DFT results

- tetragonal Ag2 K1 Sb1 Te4 (space group #121): r2SCAN+D3(BJ) computed bandgap 0.4 eV
- monoclinic Fe2 Ti1 (space group #12): DFT-PBEsol (remark: not the ground state) mean Ti-site bond distance (CN = 12) 2.626 Å
- cubic copper monoxide (CuO) (space group #225), at 4 GPa: DFT-PBEsol unit-cell edge length a 4.151 Å, calculated density 7.386 g/cm³, mean nearest-neighbour distance 2.076 Å, shortest O nearest-neighbour distance 2.076 Å, longest center-to-vertex distance in the O coordination polyhedron 2.076 Å, relative volume variation -1.724 %; vs expt.: CuO (tenorite, C2/c) at ambient pressure: density = 6.4 g/cm³
- orthorhombic Co1 Fe3 Ni7 Pd1 (space group #25): DFT-PBEsol near-Fermi-level density of states (DOS, window half-width ≈ 0.4 eV) 0.833 states/eV per atom, spin polarization P close to the Fermi level -56.37 %, highest spin magnetic moment among all atomic sites 2.925 μB
- orthorhombic Hf1 O8 Sn3 (space group #65): hybrid DFT (HSE06) computed bandgap 3.3 eV
- hexagonal Br2 Mo1 P2 W1 (space group #187), at 1.5 GPa: rev-vdW-DF2 unit-cell edge length a 3.206 Å, length of lattice vector c 12.30 Å, calculated density 7.604 g/cm³, mean nearest-neighbour distance 2.546 Å, shortest Mo nearest-neighbour distance 2.637 Å, longest center-to-vertex distance in the Mo coordination polyhedron 2.637 Å
- orthorhombic Co1 Ge1 Ni1 Si1 (space group #31), +2.4% uniaxial strain along [010]: DFT (LDA) unit-cell edge length a 3.125 Å, b-axis lattice constant 5.334 Å, length of lattice vector c 5.753 Å, calculated density 7.562 g/cm³, mean nearest-neighbour distance 2.270 Å, shortest Ge nearest-neighbour distance 2.312 Å
- trigonal Ge6 Ni2 Ru1 (space group #164): PET-OMat-S (machine-learned potential) elastic stiffness coefficient c44 30.16 GPa, ν_H 0.391, aggregate compressional wave velocity V_P 4.456 km/s, polycrystalline transverse sound velocity 1.887 km/s, elastic Debye temperature θ_D 250.8 K
- 211 MAX phase vanadium aluminium carbide, +3% uniaxial strain along [0001], other dimensions held: DFT (r2SCAN) near-Fermi-level density of states (DOS, window half-width ≈ 0.2 eV) 0.562 states/eV per atom, elastic strain energy 11.04 meV atom⁻¹, uniaxial normal stress (compression negative) 9.658 GPa
- gallium mononitride (GaN): GW (G0W0@PBE) computed bandgap 2.8 eV; vs expt.: band gap = 3.5 eV (hexagonal, 0 K)
- trigonal Mo2 S7 Se1 W2 (space group #156), at 1.5 GPa: GFN1-xTB (tight binding) (remark: doubtful: it relaxed to a cell whose proportions differ from the given one's by over 8%) atomic volume 17 Å3/atom
- monoclinic Au2 Co1 Pt1 Si4 (space group #6): DFT-PBEsol near-Fermi-level density of states (DOS, window half-width ≈ 0.2 eV) 0.365 states/eV per atom
- trigonal Re1 S3 Se1 W1 (space group #156): DFT (LDA) (remark: doubtful: it includes the strain energy of another functional's geometry) formation energy per atom -0.6 eV atom⁻¹
- CuCo2Ni (space group P-6m2): EAM (force field) lowest zone-center optical phonon frequency (negative if imaginary) 85.14 cm-1
- cubic Ag1 Li2 Sn1 (space group #216): DFT-PBEsol formation energy per atom -0.4 eV atom⁻¹
- orthorhombic ordered Zr0.5Ti0.5Si (space group #31): DFT-PBE formation energy per atom -0.8 eV atom⁻¹